Calculated properties

| formula | symmetry | system | functional | result |
|---|---|---|---|---|
| Ir13Ag2Ta12 | Fmm2, #42 | middle pair | PBEsol | electronic density of states near the Fermi level (within about 0.4 eV) 0.733 states/eV per atom |
| Cu2Au5Mn | Pbam, #55 | neutral Au vacancy (site 2 of 3), 32-atom cell | r2SCAN | electronic density of states near the Fermi level (within about 0.4 eV) 0.304 states/eV per atom; spin polarization ratio near the Fermi energy -11.26 %; total magnetic moment per cell 17.92 μ_B; maximum atom-resolved spin moment 4.332 μ_B |
| Ga5CoIr6 | Immm, #71 | neutral Ir vacancy (8-fold site), 24-atom cell | HSE06 | electronic density of states near the Fermi level (within about 0.4 eV) 0.185 states/eV per atom; spin polarization ratio near the Fermi energy -10.62 %; total magnetic moment per cell 5.204 μ_B; maximum atom-resolved spin moment 2.367 μ_B |
| Pt16Ni2Nb9 | C2/m, #12 | far pair | HSE06 | electronic density of states near the Fermi level (within about 0.4 eV) 0.455 states/eV per atom |
| Fe4Pd4Ni5 | I4/m | - | AM05 | electronic density of states near the Fermi level (within about 0.4 eV) 0.868 states/eV per atom; spin polarization ratio near the Fermi energy -60.24 %; maximum atom-resolved spin moment 2.871 μ_B |
| Co3Ga4 | R-3m | Fe substituting for Co (11-fold site), 1 in 12 | LDA | electronic density of states near the Fermi level (within about 0.4 eV) 0.752 states/eV per atom; spin polarization ratio near the Fermi energy -3.28 %; total magnetic moment per cell 0.534 μ_B; maximum atom-resolved spin moment 0.389 μ_B |
| Ir6SrSiAs3 | P-6m2, #187 | neutral Ir vacancy (10-fold site), 33-atom cell | SCAN+rVV10 | electronic density of states near the Fermi level (within about 0.4 eV) 0.366 states/eV per atom |
| Ti2Ta3C5 | R-3m, #166 | Ti-site Nb, 25% Nb | PBEsol | electronic density of states near the Fermi level (within about 0.4 eV) 0.300 states/eV per atom |
| AuIr2Te4 | Fd-3m, #227 | neutral Te vacancy, 56-atom cell | r2SCAN | electronic density of states near the Fermi level (within about 0.4 eV) 0.357 states/eV per atom |
| PtPdNi4 | F-43m | neutral H interstitial, 24-atom cell | r2SCAN | electronic density of states near the Fermi level (within about 0.4 eV) 1.269 states/eV per atom; spin polarization ratio near the Fermi energy -71.39 %; total magnetic moment per cell 12.35 μ_B; maximum atom-resolved spin moment 0.774 μ_B |
| SrMg2Ag9 | C2/m | - | PBEsol | electronic density of states near the Fermi level (within about 0.4 eV) 0.336 states/eV per atom |
| Ga3Ca5 | Fmmm, #69 | - | N12 | electronic density of states near the Fermi level (within about 0.4 eV) 0.848 states/eV per atom |
| Al2Mo3W3 | Pmm2, #25 | - | LDA | electronic density of states near the Fermi level (within about 0.4 eV) 0.406 states/eV per atom |
| MoW3N4 | Pmn21, #31 | neutral interstitial B atom, 32-atom cell | HSE06 | electronic density of states near the Fermi level (within about 0.4 eV) 0.316 states/eV per atom |
| A15 AuTa3 | - | Au-site Y, 1 in 8 | HSE06 | electronic density of states near the Fermi level (within about 0.4 eV) 0.830 states/eV per atom |
| Y2CSe | P63/mmc, #194 | neutral Y vacancy, 32-atom cell | PBEsol | electronic density of states near the Fermi level (within about 0.4 eV) 0.514 states/eV per atom |